Computed values

At the level of a mean-field microkinetic model on optB88-vdW//rev-vdW-DF2 (worse than guessing on published processes), tungsten thermal ALD on the W(110) surface by alternating WBr₅ and SiH(CH₃)₃ pulses (doses: 10 Pa for 2 s then 100 Pa for 10 s, with 5 s purges) (remark: this model missed its lab check; saturation is unsure, as dense layers rebuild the surface; no growth of W, with solid C favoured; that may be false, as this functional puts deposition too far uphill) shows a net number of W atoms deposited per unit area per cycle at 100 °C of 0.00 atoms/nm², a net number of W atoms deposited per unit area per cycle at 300 °C of 0.00 atoms/nm² and a net number of W atoms deposited per unit area per cycle at 400 °C of 0.00 atoms/nm².